r²SCAN+rVV10 run on Pnma ZrPtGe(001) on Pc Ag2ZnSiS4(010) (remark: this method failed a lab check: work of separation) finished: interfacial work of separation = 1.45 J/m2
r²SCAN run on zinc-blende Ge0.5Si0.5 finished: net magnetic moment μ = 0.00 Bohr magnetons per atom
r²SCAN+rVV10 with HSE06 band edges run on BaHI(001) with an Au(100) overlayer (remark: this method failed a lab check: a barrier's change between two metals on one substrate) finished: φ_Bn = 1.75 eV, φ_Bp = 1.74 eV
r²SCAN+rVV10 run on CoPt(001)/TiN(100) finished: interfacial work of separation = 2.91 J/m2, minimum interfacial distance = 1.91 Å, contact potential difference = 1.69 eV